Calculated properties

formula  space group  experiment  functional  remark  result
YbTlS2  No. 166  -  r2SCAN meta-GGA  -  bulk modulus B 48 GPa
Zn2Au2Rh  No. 139  -  r2SCAN meta-GGA  -  shear modulus of elasticity 43 GPa; Young's modulus (Y) 118 GPa
LaMn3V4O12  C2/m  -  PBE+U  -  atomic volume 10.9 Å^3/atom
Nb2CsCl5  No. 107  -  r2SCAN+rVV10  -  mass density 3.41 g/cm^3; energy above the convex hull of competing phases 589 meV/atom; E_coh 3.79 eV per atom; electronic DOS g(E_F) 0.33 per eV per atom
AlMg2LiTe4  No. 31  -  HSEsol  -  calculated direct gap E_g^dir 3.40 eV; calculated fundamental gap including spin–orbit effects 2.91 eV; mass density 3.93 g/cm^3; energy above the convex hull of competing phases 3 meV/atom
NbRbS2  No. 194  -  DFT (PBE)  -  formation energy from the elements -1.14 eV per atom
barite-type EuSO4  -  -  r2SCAN meta-GGA  the magnetic order is undecided  maximum local moment m_max 6.80 μ_B; μ_0M_s 1.06 T; energy of the lowest non-ferromagnetic order relative to the ferromagnetic state 0.0 meV per magnetic atom
UCdSr2O6  No. 14  -  r2SCAN+U  -  formation energy from the elements -2.97 eV per atom
TaZnO2N  No. 9  -  HSE06 hybrid DFT  -  net magnetic moment μ 0.00 μB per atom
CrPdKF6  No. 9  -  r2SCAN+U  -  calculated electronic band gap 1.12 eV
CrBeNaF5  No. 15  -  r2SCAN+U  -  calculated electronic band gap 2.45 eV
Mn2NaSbTe  No. 156  -  r2SCAN+rVV10  -  net magnetic moment μ 0.00 μB per atom
Ta2PbO5F2  No. 42  -  HSE06 hybrid DFT  -  calculated direct gap E_g^dir 4.41 eV
YFeIrO6  P312  -  r2SCAN+U  -  atomic volume 12.3 Å^3/atom
double perovskite WNiBa2O6  -  ordered moment 2.3 μB (perovskite, for Ni, neutron diffraction)  r2SCAN+U  -  maximum local moment m_max 1.73 μ_B; μ_0M_s 0.00 T; energy of the lowest non-ferromagnetic order relative to the ferromagnetic state -12 meV per magnetic atom
KMo2Cl7  C2  -  HSE06 hybrid DFT  -  calculated direct gap E_g^dir 3.23 eV
YLi2RbF6  No. 11  -  r2SCAN meta-GGA  -  atomic volume 13.7 Å^3/atom
ordered Ta0.2Nb0.8B  No. 63  -  DFT (PBE)  -  atomic volume 11.4 Å^3/atom
SrBeN3  P4/mbm  -  DFT (PBE)  -  atomic volume 13.4 Å^3/atom
PbSr3Te4  No. 221  -  r2SCAN+rVV10  -  formation energy from the elements -1.65 eV per atom
SrZrSe3  Pnma  -  DFT (PBE)  -  atomic volume 26.4 Å^3/atom
ScSr2F7  No. 14  -  r2SCAN meta-GGA  -  formation energy from the elements -4.28 eV per atom
WRbN2  No. 227  -  r2SCAN meta-GGA  -  shear modulus of elasticity 17 GPa; Young's modulus (Y) 48 GPa
VO2(M1)  P21/c  -  r2SCAN meta-GGA  -  maximum local moment m_max 0.86 μ_B; μ_0M_s 0.40 T; magnitude of the spin polarisation of the Fermi-level density of states 100 %; energy of the lowest non-ferromagnetic order relative to the ferromagnetic state 49 meV per magnetic atom